Simulation summary

At the r²SCAN+rVV10 level, an O atom (in C4H10AlO3; bonded to 2 O) of the adsorbed product of the step O-AlEt2* + O3 → O-AlEt(CH2CH2-OOOH)* (earlier: AlEt3 monomer binds at O-H and loses Et as C2H6) on hydroxylated α-Al2O3(0001) surface with 15.3 bridging OH groups per nm² (surface coverage 0.73 nm⁻²) (remark: the product may have lower forms) shows a min. O-O bond distance of 1.42 angstrom, a length of the longest oxygen–oxygen bond of 1.45 angstrom and a perpendicular height above the outermost heavy atom of the adsorbate-free substrate of 3.1 angstrom.
According to PW6B95-D3(BJ)//ωB97X-D3(BJ), the gas-phase protolysis Al(CH3)3 + (CH3)2NNH2 → Al(CH3N(CH3)NH)(CH3)2 + CH4 has a ΔHr(T = 298 K) of -111.7 kJ/mol.
According to harmonic transition-state theory on rev-vdW-DF2, the reaction RhCp(CO)2* → RhCp(CO)* + CO* on Rh(100) (remark: this method missed its lab check on barriers; a ligand is bound by another atom than usual; an adsorbate's ring lies on the surface, and has nearly left its metal) has a log10 of the reverse rate constant in s⁻¹ at 300 °C, per site at unit coverages of 8.4.
At the rev-vdW-DF2//r²SCAN+rVV10 level, the etch step (*N)2SiF2 + HF(g) + H2O(g) → (*N)SiF3 + *NH + H2O(g) (HF breaking the Si-N back bond, with H2O as the proton's relay; once the site has reacted with 1 HF; the site also has a dative bond to *NH2) on β-Si3N4(0001) with 6.0 × 10¹⁴ OH/cm² and 6.0 × 10¹⁴ NH/cm² (simulation cell of 1.50 nm²) (remark: not checked against measurements; a better way to the gas may need less; the surface is metastable, as it has a lower form) shows a desorption energy of the gas-phase product of 0.46 eV.